DFT results

At the HISS level, a Ga vacancy near the SiO2/GaN(1-100) interface (6.3-Å depth into GaN relative to interface 1, bonded to 4 N atoms) (remark: one site in one model; the defect moves or rebonds away from this site; the same calculation in HSE06 missed its lab check) shows a trap energy ET − EV for the +4/+3 transition, with respect to the GaN valence band of 0.30 eV and a trap energy ET − EV for the +3/0 transition, with respect to the GaN valence band of 1.09 eV.
At the r2SCAN molecular dynamics level, the recoil ejection of HfF from the surface of rearranged form of amorphous HfO2 with F, then modified (added HF: 1.7 per nm²) (kick along the outward normal to the group HfF as a whole, which has 4 Hf-F and 1 Hf-O bonds to the surface and whose Hf lies 1.84 Å below the highest atom, 1.19 nm² cell at 0 K, one trajectory after a recoil of 12.23 eV, the departing fragment being the kicked atoms with any ligands that hung on them, less any that have broken away) (remark: may be off, as the trajectory didn't conserve energy well; a learned potential made the glass) shows a height gained by the departing fragment at t = 191.8 fs of 3.51 Å, a height gained by the departing fragment at t = 250.3 fs of 4.00 Å, a height gained by the departing fragment at t = 305.8 fs of 4.50 Å and a height gained by the departing fragment at t = 368.8 fs of 5.01 Å.
According to HSE06-D3(BJ)//r2SCAN+rVV10, the reaction I* + H* → HI(g) (recombinative desorption) at an adatom and the nearest rest atom (Si-I and Si-H) on Si(111)-2×2 adatom surface, otherwise clean (periodic surface cell, 1.54 nm²) (remark: r2SCAN+rVV10 missed its lab check on barriers; no saddle was found) has an energy barrier of 2.86 eV.
According to RPBE//rev-vdW-DF2, the reaction Ru(CH2CHCHCH2)(PhEt)(g) + 9 H2(g) → Ru(s) + 7/2 C2H4(g) + 5 CH4(g) (PhEt: ethylbenzene) (remark: this method missed its lab check, putting depositions too far uphill) has a reaction energy (electronic) of -6.13 eV, a free energy change of the reaction at 200 °C, 1 bar of each gas of -4.96 eV, a free energy change of the reaction at 300 °C, 1 bar of each gas of -4.96 eV and a free energy change of the reaction at 400 °C, 1 bar of each gas of -4.93 eV.
According to DFT (PBEsol), Sb on Ir's site at the 1/2⟨110⟩ 60° dislocation in Ir [Fm-3m] (Burgers vector 1/2⟨110⟩, line along ⟨110⟩, glide plane (111), one defect per 8.1 Å of line) has a distance r from the core center, most stable site of 3.5 Å.
At the HSE06 + one-dimensional multiphonon theory level, a cadmium-on-gallium substitution in monoclinic gallium oxide (Ga site with 6 O ligands, mean bond length 2.00 Å, net spin moment 1 μB when the charge is 0 and 0 μB when it is -1) (remark: the host also self-traps holes; from an extrapolated curve; near or past the s-wave limit, so it only shows fast capture; such values missed their lab check badly, and real capture can be far faster) shows a direct multiphonon hole capture cross-section at room temperature, charge state -1 of 3.9e-13 cm², a direct multiphonon hole capture cross-section at 150 K, charge state -1 of 7e-13 cm², a direct multiphonon hole capture cross-section at 450 K, charge state -1 of 2.9e-13 cm², a hole trapping coefficient at room temperature via direct multiphonon emission, trap charge state -1 prior to capture of 2.4e-06 cm³/s and a local Arrhenius activation energy of the cross-section for capturing a hole at charge -1, near 300 K of -0.02 eV.
At the TASK on r2SCAN+rVV10 geometries level, 2H-MoS2 (P63/mmc) with V on 3.12% of the Mo sites (5.8×10²⁰ cm⁻³) (bulk layered crystal, periodic array of neutral dopants, at the undoped r2SCAN+rVV10 lattice, no spin-orbit coupling) (remark: not checked against measurements) shows a Fermi level position below the VBM in a rigid-band model of the undoped host with the same number of holes of 0.335 eV and a rigid-band density of states at the Fermi level of the undoped host at the same hole concentration of 2.8e+21 per eV per cm³.
At the r2SCAN meta-GGA level, interstitial Cl in ZrO2 [Pca21] (remark: the spin is unsure; a lower state may be missing) shows a number of unpaired electrons per defect of charge -4 of 1 and an on-site magnetic moment of Cl in the -4 charge state, integrated over the PAW sphere of 0.00 μB.
According to r2SCAN+rVV10//rev-vdW-DF2, the conversion of adsorbed HCOOH to adsorbed COOH plus adsorbed hydrogen on Rh(111) covered beforehand by 1.3 hfac per nm² (1.57 nm² cell, hfac: hexafluoroacetylacetonate) (remark: the same calculation in rev-vdW-DF2 missed its lab check on clean surfaces' barriers; the slab's lower magnetic state isn't used) has a transition-state energy relative to the adsorbed reactant of 0.45 eV and an Ea,rev (from separately adsorbed products) of 1.19 eV.
According to r2SCAN meta-GGA, interstitial Mn in Ta [P42/mnm] has a Bader charge on Mn of -1.18 e, an atomic magnetic moment of manganese of 0 μB, a trace of the relaxation volume tensor of 12.7 Å3 and a minimum Mn-Ta distance of 2.16 Å.
According to HSE06 ΔSCF on r2SCAN geometries, an oxygen divacancy in α-beryllium oxide (charge -2, atom: Be with 2 O at 1.76 Å and 4 Be at 2.10 to 2.26 Å, 1.2 Å from the defect) (remark: such values missed their lab check, which had only other elements) has a binding-energy shift of the Be 1s photoemission peak from its position in the defect-free material of -3.70 eV.
At the r2SCAN ΔSCF on r2SCAN+rVV10 geometries level, a surface O atom (bonded to H and 2 Ti; 1.2 Å below the adsorbate-free surface's top heavy atom) beside intact adsorbed MoF6 on hydroxylated anatase TiO2(001) at a terminal OH coverage of 4.7 nm⁻² (adsorption density 0.78 nm⁻²) (remark: its lab check passed, but had no case like this; the real surface's full reconstruction is left out; at best metastable, as a reacted form is lower) shows an O 1s binding energy (referenced to the vacuum level of the adsorbate-free surface, calibrated to one measured line) of 537.18 eV, a XPS chemical shift of O 1s from the substrate component of 1.53 eV, an initial-state part of BE(O 1s) − BE(substrate O 1s) of 0.41 eV and a final-state contribution to the O 1s core-level shift relative to the substrate peak of 1.12 eV.
At the HSE06 hybrid DFT level, vanadium (V, which isn't a vacancy) on Al's site in alpha-Al2O3 [R-3c] (charge +1, spin 1/2, about C1 symmetry, nucleus: Al with 6 O at 1.84 to 1.98 Å, 3.55 Å from the atom with the most spin) (remark: the isotropic part lacks core polarization) shows an isotropic component of the aluminum-27 hyperfine interaction of 7.53 MHz and a ²⁷Al dipolar hyperfine coupling b (A∥ = a_iso + 2b) of 1.04 MHz.
According to r2SCAN+rVV10, the band of the antisymmetric C-H stretch of CH3 bonded to Si (6 modes per cell) at the reacting site before the step O-SiMe3* + ZnEt2 → O-ZnEt* + SiMe3Et (earlier: SiMe3(NMe2) binds at O-H and loses NMe2 as HNMe2) on α-cristobalite SiO2(101) with 4.9 single silanols per nm² (1.6 nm² cell) (remark: such values missed their lab check in r2SCAN+rVV10) has an intensity-weighted band center in the harmonic approximation of 3094 cm⁻¹, a fundamental frequency in the Morse oscillator model of 2968 cm⁻¹ and a harmonic frequency of the deuterated isotopologue (D replacing H) of 2288 cm⁻¹.
At the HSE06 hybrid DFT level, Cd on Ga's site next to Cd on Ga's site in wurtzite GaN [P63mc] (charge +1, spin 3/2, about C1 symmetry, nucleus: Ga with 4 N at 1.90 to 1.96 Å, 4.09 Å from the atom with the most spin) (remark: the isotropic part lacks core polarization) shows a ⁶⁹Ga isotropic hyperfine coupling of -33.3 MHz and an axial hyperfine coupling constant b of ⁶⁹Ga (with A∥ = a + 2b) of 0.97 MHz.
According to RPBE//r2SCAN+rVV10, the reaction TaCl5 → TaCl4* + Cl* (dissociative adsorption) on Cu(111) clean surface (periodic surface cell, 0.88 nm²) (remark: r2SCAN+rVV10 missed its lab check on barriers) has an activation barrier relative to the adsorbed state of 0.21 eV, an ETS relative to separated reactants of 1.12 eV, a reverse activation barrier Ea(rev) of 0.31 eV and an overall energy barrier (largest rise from any state to a later one) of 1.12 eV.
At the DD-PBE0 on HSE06 geometries level, chromium on a lattice site in germanium-I (at the measured lattice, charge -1, spin 3/2, about C3v symmetry, nucleus: Ge with 4 Ge at 2.43 to 2.45 Å, 6.12 Å from the atom with the most spin, mean of 3 alike) (remark: may be spin-contaminated; sensitive to the k-mesh; the isotropic part lacks core polarization) shows an a_iso(⁷³Ge) of -3.84 MHz and a ⁷³Ge anisotropic hf coupling A_aniso (A∥ = A_iso + 2A_aniso) of -0.05 MHz.
According to HSE06 band edges on the r2SCAN+rVV10 line-up, a shorted capacitor of polar (Pca21) Hf0.5Zr0.5O2 (111) between Pt(111) electrodes (6 cation planes thick, ordered alloy, fcc Pt strained to fit the film, abrupt single-domain model, polarization counted from cubic fluorite, with Si in place of all the outermost cations at its top interface, polarized toward the top interface) (remark: this method missed its lab check; an electrode reconstructed; rough, as the potential in the film isn't linear) has an electron barrier height for polarization directed away from the interface of 2.64 eV, an n-type Schottky barrier with polarisation pointing towards the interface of 2.25 eV, a hole injection barrier at the electrode from which the polarization points away of 3.05 eV and a hole barrier Φh at the interface with positive bound polarization charge of 3.44 eV.
At the r2SCAN+rVV10//rev-vdW-DF2 level, cyclo[C(CH2CH3)(SiH3)CHCHCHCH]* → EtCp* + SiH3* on Co/Si-terminated CoSi2(110) (remark: the same calculation in rev-vdW-DF2 missed its lab check; a lower path, on which other bonds change too, may exist; it probably has a faster way to split) shows a transition-state energy relative to the adsorbed reactant of 2.20 eV and a transition-state energy referenced to the vapor-phase reactant of 0.25 eV.
At the LAK on r2SCAN geometries level, a Zn atom (bonded to 4 O; 2.15 Å from the defect) at an O vacancy with one H 3.1 Å away (charge -1; as H on metal; the missing O was bonded to 1 Ga and 2 Zn; the metals nearest to the vacant site are Zn at 1.6 Å, Ga at 1.6 Å, Zn at 2.2 Å, Zn at 2.6 Å and In at 3.3 Å) in amorphous In-Ga-Zn-O (In:Ga:Zn = 2:1:1) (remark: such values missed their lab check; a learned potential made the glass; the structure isn't a minimum in HSE06; it may ionize in a larger cell; metals trap two of the electrons, and in HSE06 such forms are almost never as stable as charge +1) shows a ⁶⁷Zn NQCC (C_Q) of -27.8 MHz.
At the RPBE//rev-vdW-DF2 level, the reaction Hf(CH3)(NH2)Cp2* + H* → Hf(NH2)Cp2* + CH4* on Hf/N-terminated HfN(100) shows an activation energy relative to the separately adsorbed reactants of 1.28 eV.
At the harmonic transition-state theory on optB88-vdW//rev-vdW-DF2 level, HCOOH(ads) → COOH(ads) + H(ads) on Mo(321) at a F precoverage of 10.8 nm⁻² (cell cross-section 1.11 nm^2) (remark: the same calculation in rev-vdW-DF2 missed its lab check on clean surfaces' barriers; any barrier to entering the layer is left out) shows a log10 γ (reaction probability per gas-phase collision with the surface, no blocking by the layer, 300 °C) of -5.1.
According to r2SCAN meta-GGA, Pb on Cd's site in zinc-blende CdTe [F-43m] (charge +2, atom: Cd with 4 Te at 2.81 to 2.93 Å, 4.7 Å from the defect) has a Cd Bader charge q (ground state) of 0.59 e and a change in Cd Bader charge relative to the perfect crystal of -0.01 e.
According to HSE06 on r2SCAN geometries, an O atom (bonded to 2 In and 1 Ga; to 3 In and 1 Ga without the defect; 2.25 Å from the defect) at an O vacancy (charge +2; the missing O was bonded to 3 In and 1 Zn; nearest metals Zn at 2.1 Å, In at 2.2 Å, In at 2.4 Å, In at 2.6 Å and In at 3.5 Å) in amorphous In-Ga-Zn-O (In:Ga:Zn = 2:1:3) (remark: such values missed their lab check; a learned potential made the glass; includes a lasting rearrangement of the glass) has a ¹⁷O quadrupolar coupling constant C_Q of 6.27 MHz.